the gas-phase reaction TiF3 → TiF2 + F by a collision-limit estimate on CCSD(T)//PBE0-D3(BJ) with Lindemann falloff (remark: not checked against measurements) => log10 of an upper bound on the rate constant in s⁻¹ (300 °C, in 100 Pa of N2) -42.4
bare, unpassivated (110) RuAl, surface Ru atom (bonded to H, 6 Al and 4 Ru, and to Si of the adsorbate; 0.1 Å above the adsorbate-free surface's top heavy atom) beside reacted SiH2 (split into SiH (on Ru) and H (on Ru)), areal coverage of 1.00 per square nanometer by r2SCAN+rVV10 (remark: other products may be lower) => bond length Ru-H 1.75 Å, shortest bond length Ru-Al 2.58 Å, longest bond length Ru-Al 2.68 Å, shortest bond length Ru-Ru 2.89 Å, longest bond length Ru-Ru 3.09 Å, bond length Ru-Si (to the adsorbate) 2.27 Å
Fe2P-type Pt₂Ge, r2SCAN-relaxed structure by PBEsol => product ρλ of resistivity and mean free path (constant mean free path, along a) 26.8 ×10⁻¹⁶ Ω m², product ρλ of resistivity and mean free path (constant mean free path, along c) 14.4 ×10⁻¹⁶ Ω m², product ρλ of resistivity and mean free path (constant mean free path, from the conductivity's mean over directions) 20.8 ×10⁻¹⁶ Ω m²
anatase titanium(IV) oxide, copper atom occupying a titanium lattice site, charge +2, spin 5/2, about Cs symmetry, nucleus: O with 2 Ti at 1.92 to 1.95 Å and 1 Cu at 1.98 Å, 1.98 Å from the atom with the most spin, mean of 2 alike by r2SCAN on HSE06 geometries (remark: a lower, rearranged state exists) => quadrupole coupling eQVzz/h of ¹⁷O -4.24 MHz, net spin on the atom (in its Voronoi cell) 0.178 electrons
gaseous TeH(tBu), name: (tert-butyl)hydridotellurium by ωB97M-V//ωB97X-D3(BJ) => Te 5p share of the extra electron's orbital in the fragmented anion 94 %, C 2p share of the extra electron's orbital in the fragmented anion 4 %, root-mean-square radius of the extra electron's orbital in the fragmented anion 1.9 Å
Ge_2Si≡Ge• near SiO₂ on relaxed Si₀.₂₅Ge₀.₇₅(001), 0.5 Å into the Si0.25Ge0.75 from interface 2, total charge +1, reaction: Ge-H + H in a bond of the channel → bare Ge + H2 by r²SCAN (remark: one path at one site in one model; only H's modes are counted; the same calculation in HSE06 missed its lab check) => zero-point correction to the forward barrier (with hydrogen) -0.099 eV, zero-point correction to the forward barrier (with deuterium) -0.070 eV, zero-point correction to the reverse barrier (with hydrogen) -0.088 eV, zero-point correction to the reverse barrier (with deuterium) -0.062 eV, zero-point correction to the reaction energy (with hydrogen) -0.011 eV, zero-point correction to the reaction energy (with deuterium) -0.008 eV
diamond (carbon), substitutional beryllium atom, N↑ − N↓ equivalent to 2 μB at q = 0 and 1 μB at q = -1 by r²SCAN (remark: the spin is unsure; such values missed their lab check) => emission width at 0 K (hole capture at charge -1) 0.14 eV
Ir2P (Fm-3m), (110) top surface, current in that plane and perpendicular to [1-10], single crystal with fully diffuse surfaces by r2SCAN + a Boltzmann size-effect model (remark: not checked against measurements; its bulk resistivity comes from a calculation that missed its lab check; the lattice has imaginary phonons at 295 K in one or more functionals) => thin-film resistivity at 295 K (5 nm thick) 9.93 μΩ cm, thin-film resistivity at 295 K (10 nm thick) 7.13 μΩ cm, thin-film resistivity at 295 K (20 nm thick) 5.51 μΩ cm
elementary step *MoCl₂ → *MoCl + *Cl on tetragonal-phase MoSi₂(110) with mixed Mo/Si termination by rev-vdW-DF2 => Mo-Cl distance in the transition state (breaking bond) 3.29 Å, magnitude of the transition state's imaginary frequency (rigid slab) 47 cm-1, net Bader charge on the adsorbate in the transition state -0.58 e, zero-point correction to the forward barrier -0.01 eV
polar orthorhombic (Pca21) Hf0.5Zr0.5O2 with Ba on 9.38% of the cation sites and compensating vacancies on 4.69% of the O sites, stress-free, one quasi-random Zr15Hf14Ba3O61 cell, single domain, axis 1 the long one and 3 along the polarization as counted from fluorite by PBEsol (remark: not checked against measurements; a more distorted form of the stress-free polar phase is lower) => piezoelectric constant e33 -2.19 C/m², piezoelectric constant e31 0.09 C/m², piezoelectric constant e32 -2.93 C/m², piezoelectric constant e15 -0.14 C/m², piezoelectric constant e24 0.40 C/m²
boron nitride (F-43m, cubic), nickel atom occupying a boron lattice site, 1×10^20 uncharged defects per cm³, each with 3 unpaired electrons by HSE06 (partly with r2SCAN force constants) + T-matrix and Boltzmann transport (remark: the same calculation in r2SCAN missed its lab check; leaves out scattering by the defect's spin or reorientation; from a small supercell, whose images affect the defect strongly) => lattice thermal conductivity at 300 K (free paths limited by boundaries to 20 nm) 58.2 W/(m K), lattice thermal conductivity at 300 K (free paths limited by boundaries to 100 nm) 143 W/(m K), lattice thermal conductivity at 300 K (free paths limited by boundaries to 1000 nm) 248 W/(m K)
α-quartz silicon(IV) oxide (P3₂21, trigonal), complex of a carbon atom occupying an oxygen lattice site and a carbon atom occupying an oxygen lattice site, charge -1, spin 1/2, about C1 symmetry, nucleus: O with 2 Si at 1.59 to 1.63 Å, 3.66 Å from the atom with the most spin by DD-PBE0 on HSE06 geometries => isotropic ¹⁷O hyperfine coupling a -22.6 MHz, axial ¹⁷O hyperfine coupling b (A∥ = a + 2b) -1.63 MHz, quadrupole coupling eQVzz/h of ¹⁷O -5.56 MHz, net spin on the atom (in its Voronoi cell) 0.015 electrons
gaseous InH(OMe)⁻, singlet, anion of: hydrido(methoxo)indium by ωB97X-D3(BJ) => Hirshfeld charge on the In atom -0.16 e, Hirshfeld charge on the lone H on the central In -0.28 e, Hirshfeld charge on the methoxo ligand -0.56 e
an adlayer of atomic F on Pt(111), 1.29 nm² cell by r2SCAN+rVV10//rev-vdW-DF2 => mean formation energy per adsorbate (14.8 per nm², against F2(g)) -1.93 eV, mean formation energy per adsorbate (17.1 per nm², against F2(g)) -1.66 eV, mean formation energy per adsorbate (17.9 per nm², against F2(g)) -1.57 eV
transition state of the gas-phase protolysis NiCp2 + HI → NiCpI + CpH, triplet pathway by ωB97X-D3(BJ) => Ni-C distance (breaking bond) 2.12 Å, Ni-C Mayer bond order (breaking bond) 1.27, H-I distance (breaking bond) 1.65 Å, H-I Mayer bond order (breaking bond) 0.84, Ni-I distance (forming bond) 3.23 Å, Ni-I Mayer bond order (forming bond) 0.18
reaction Ta(CH3O)5(g) + 3 Al(CH3)3(g) → Al3Ta(s) + 3/2 CH3OH(g) + 7/2 CO(g) + 9 CH4(g) by r2SCAN+rVV10//rev-vdW-DF2 (remark: this method missed its lab check, putting depositions too far uphill) => electronic reaction energy 2.25 eV, reaction free energy with each gas at 1 bar (200 °C) -3.50 eV, reaction free energy with each gas at 1 bar (300 °C) -4.60 eV, reaction free energy with each gas at 1 bar (400 °C) -5.68 eV
Sr3Tl5 (Cmcm), r2SCAN structure, axes b < a < c by r2SCAN + SOC => product ρλ of resistivity and mean free path (constant mean free path, along a) 43.4 ×10⁻¹⁶ Ω m², product ρλ of resistivity and mean free path (constant mean free path, along b) 36.5 ×10⁻¹⁶ Ω m², product ρλ of resistivity and mean free path (constant mean free path, along c) 48.3 ×10⁻¹⁶ Ω m², product ρλ of resistivity and mean free path (constant mean free path, from the conductivity's mean over directions) 42.2 ×10⁻¹⁶ Ω m²
Ni(CH2CHCH2)Cp adsorbed on Al/Ni-terminated NiAl(110) precovered with 0.6 Ni(Cp) per nm², 1.64 nm² of surface per periodic cell by rev-vdW-DF2 (remark: this method missed its lab check on clean surfaces) => formation energy (against Ni(CH2CHCH2)Cp(g)) -0.72 eV
amorphous Ga2O3, Ga atom (bonded to 5 O; 3.54 Å from the defect) at an O vacancy holding two H (charge 0; as two H on metals; the missing O was bonded to 3 Ga; nearest metals Ga at 1.7 Å, Ga at 1.9 Å, Ga at 2.1 Å, Ga at 2.9 Å and Ga at 3.2 Å) by r²SCAN (remark: such values missed their lab check; a learned potential made the glass) => quadrupole coupling C_Q of ⁷¹Ga -18.1 MHz, field-gradient asymmetry η 0.79
Hf₅ZnSb₃ (P6₃/mcm, hexagonal), r2SCAN-relaxed structure by r²SCAN => mean Fermi velocity 4.04 ×10⁵ m/s
one Sc atom on free-standing monolayer 1H-WS2 with one S vacancy in the upper face by r2SCAN+rVV10 (remark: not checked against measurements) => barrier to pass through the sheet from where it lands (from above) 6.38 eV, barrier to pass through the sheet from where it lands (from below) 3.99 eV
HfRe₂ (P6₃/mmc, hexagonal), r2SCAN-relaxed structure by r2SCAN + SOC => ballistic conductance per area (across the (0001) plane) 0.551 ×10¹⁵ S/m², ballistic conductance per area (across the (10-10) plane) 0.524 ×10¹⁵ S/m², ballistic conductance per area (across the (11-20) plane) 0.537 ×10¹⁵ S/m², ballistic conductance per area (across the (10-11) plane) 0.546 ×10¹⁵ S/m²
polar o-ZrO₂ with 6.25% of the cations replaced by Si, film constrained in plane to the (001) net of the polar phase, biaxially strained by -1%, own lowest-energy orientation, alloy modeled by one Zr₃₀Si₂O₆₄ SQS by PBEsol (remark: not checked against measurements) => shortest edge of the pseudocubic cell 4.988 Å, middle edge of the pseudocubic cell 5.081 Å, longest edge of the pseudocubic cell 5.237 Å
Hf₀.₅Zr₀.₅O₂:Mg (Pca2₁, 3.12% cation-site substitution, 1.56% of O sites vacant for charge balance), (111) film, ε_xx = ε_yy = -3%, single SQS cell (Zr₁₆Hf₁₅MgO₆₃), lowest unconstrained switching pathway found, 32 f.u. switched by r2SCAN+rVV10 => volume per cation site (at the transition state) 32.80 Å³, calculated band gap (at the transition state) 4.20 eV
the gas-phase dissociative ionization e⁻ + InMe2(SH) → InMe2 + SH⁺ + 2 e⁻ by ωB97M-V//ωB97X-D3(BJ) (remark: not checked against measurements) => thermochemical threshold energy at 0 K 13.81 eV
an isolated pair of neutral Ru and Bi atoms, lowest electronic state found, relative to the separate atoms by scalar-relativistic CCSD(T) (remark: not checked against measurements; lacks spin-orbit coupling, which matters here; less sure, as one determinant describes the pair poorly) => interaction energy (1.3 Å apart) 88.73 eV
electron-impact ion-pair formation from gas-phase SnH₃(OH) yielding SnH₃⁺ and OH⁻ by PBE0-D3(BJ)//ωB97X-D3(BJ) (remark: not checked against measurements) => thermochemical threshold energy at 0 K 9.75 eV
bare Mo(110), N atom (in C8H24N4Ta; bonded to 2 C and Ta; one of 2 alike) of reacted Ta(NMe2)5 (split into C8H24N4Ta (on Mo) and C2H6N (on Mo)), coverage 0.89 per nm² by PBEsol ΔSCF on r2SCAN+rVV10 geometries (remark: not checked against measurements; other products may be lower; the hole is probably overscreened in this small cell; a charge-transfer final state, so the main line may lie higher) => core-level N 1s binding-energy shift (relative to N bonded to 2 C and Ta in gaseous Ta(NMe2)5, the mean over its unlike such atoms, after adding the adsorbate-free surface's work function) -0.05 eV
ZnInGaO4 (R3m), Pb on Zn's site by DD-RSH-CAM (remark: a charge may not be stable) => zero phonon line (hole capture at charge +1) 3.16 eV, relaxation energy (hole capture at charge +1) 1.12 eV, mean phonon energy (hole capture at charge +1) 66 meV, lower bound on the Huang Rhys factor (hole capture at charge +1) 17.0, classical barrier to nonradiative capture (hole capture at charge +1) 0.93 eV, emission peak if radiative (hole capture at charge +1) 2.04 eV
Pbcn-phase HfO₂ with Sm substituting 6.25% of the cations, compensated by O vacancies at 1.56% of O sites, zero stress, one Hf₃₀Sm₂O₆₃ special quasirandom structure (SQS) by HSE06 on r2SCAN+rVV10 geometries (remark: not checked against measurements; 4f levels left out) => calculated band gap (counting any defect levels) 5.37 eV
gas-phase dissociative electron attachment e⁻ + AlF3(OMe2) → AlF2(OMe2)⁻ (as loosely held pieces) + F by B2GP-PLYP-D3(BJ)//ωB97X-D3(BJ) (remark: not checked against measurements) => thermochemical threshold energy at 0 K 5.99 eV
clean Ru(0001) surface, C atom (in C2H5N; bonded to 2 H and N, and to Ru of the surface) of the adsorbed product of the step NMe2* → MeN=CH2* + H* (earlier: NMe2 is adsorbed alone), areal coverage of 0.99 per square nanometer by r2SCAN+rVV10 (remark: the product may have lower forms) => bond length C-H 1.10 Å, bond length C-N 1.44 Å, bond length C-Ru (to the surface) 2.12 Å, height above the adsorbate-free surface's top heavy atom 2.0 Å